ZrSn2Se6 in C2/m, on the lattice of ZrSn2S6 by rVV10 => mean NN distance 2.699 Å, mean distance d<sub>avg</sub> of the 3 nearest atoms from the Se site 2.714 Å
tetragonal K<sub>2</sub>ZnGeO<sub>4</sub> in I-4, tetragonal, with the lattice vectors of K<sub>2</sub>CdGeO<sub>4</sub> by r2SCAN meta-GGA => mean NN distance 2.082 Å, mean distance d<sub>avg</sub> of the 4 nearest atoms from the Zn site 1.997 Å
tetragonal ScTa<sub>2</sub>Ru<sub>3</sub> in P4/mmm, tetragonal, with the lattice vectors of LaTa<sub>2</sub>Ru<sub>3</sub> by r2SCAN meta-GGA => mean NN distance 2.769 Å, mean distance d<sub>avg</sub> of the 12 nearest atoms from the Sc site 3.146 Å
tetragonal AgZrPd<sub>2</sub> in P4/mmm, tetragonal, with the lattice vectors of MgZrPd<sub>2</sub> by DFT (PBEsol) => mean NN distance 2.805 Å, mean distance d<sub>avg</sub> of the 8 nearest atoms from the Ag site 2.807 Å
rhombohedral LaPt<sub>2</sub>Sn in R-3m, rhombohedral, with the lattice vectors of LaPt<sub>2</sub>Ga by r2SCAN meta-GGA => mean NN distance 2.742 Å, mean distance d<sub>avg</sub> of the 6 nearest atoms from the Sn site 2.630 Å
tetragonal Pd<sub>5</sub>CdAs in P4/mmm, tetragonal, with the lattice vectors of Pd<sub>5</sub>InAs by r2SCAN meta-GGA => mean NN distance 2.591 Å, mean distance d<sub>avg</sub> of the 12 nearest atoms from the Cd site 2.850 Å
LT-zirconium molybdate, +2% strain along the [010] axis, no transverse cell relaxation by r2SCAN meta-GGA => mean NN distance 1.783 Å, shortest Zr–neighbor distance in the first coordination shell 2.056 Å, first-shell Zr bond distance (max.) 2.115 Å
trigonal Nb<sub>2</sub>SbAu<sub>9</sub> in P-3m1, trigonal by r2SCAN meta-GGA (remark: doubtful: two programs disagree under PBEsol) => mean NN distance 2.793 Å, unit-cell parameter c 6.750 Å
tetragonal Mg<sub>2</sub>SSe in P-4m2, tetragonal, +2.4% strain along the [001] axis, no transverse cell relaxation by r2SCAN meta-GGA => mean NN distance 2.509 Å, shortest S–neighbor distance in the first coordination shell 2.487 Å, first-shell S bond distance (max.) 2.487 Å
MgYCu2 in Fm-3m, on the lattice of MgYAu2 by r2SCAN meta-GGA => mean NN distance 2.986 Å, mean distance d<sub>avg</sub> of the 8 nearest atoms from the Cu site 2.986 Å
NiPtAl2 in P4/mmm, on the lattice of RuPtAl2 by r2SCAN meta-GGA => mean NN distance 2.607 Å, mean distance d<sub>avg</sub> of the 8 nearest atoms from the Ni site 2.607 Å
tetragonal ScRhAu<sub>2</sub> in P4/mmm, tetragonal, +3% strain along the [110] axis, no transverse cell relaxation by r2SCAN meta-GGA => mean NN distance 2.798 Å, shortest Au–neighbor distance in the first coordination shell 2.798 Å, first-shell Au bond distance (max.) 2.915 Å
tetragonal lead titanium oxide in P4mm, tetragonal, sheared by +1.5% between the [110] and [001] axes by HSE06 hybrid DFT => mean NN distance 1.962 Å, shortest Ti–neighbor distance in the first coordination shell 1.716 Å, first-shell Ti bond distance (max.) 1.982 Å
rhombohedral tantalum diselenide in R-3m, rhombohedral, sheared by +3.38% between the [1-100] and [11-20] axes by r2SCAN+D3(BJ) => mean NN distance 2.582 Å, shortest Ta–neighbor distance in the first coordination shell 2.582 Å, first-shell Ta bond distance (max.) 2.598 Å
monoclinic Au<sub>2</sub>CdSnS<sub>3</sub>Se in Cm, monoclinic, with the lattice vectors of Ag<sub>2</sub>CdSnS<sub>3</sub>Se by HSE06 hybrid DFT (remark: doubtful: two programs disagree under PBEsol) => mean NN distance 2.406 Å, mean distance d<sub>avg</sub> of the 4 nearest atoms from the Au site 2.699 Å
rhombohedral K<sub>2</sub>LaTlI<sub>6</sub> in R3, rhombohedral, with the lattice vectors of K<sub>2</sub>YTlI<sub>6</sub> by r2SCAN meta-GGA => mean NN distance 3.248 Å, mean distance d<sub>avg</sub> of the 6 nearest atoms from the La site 3.172 Å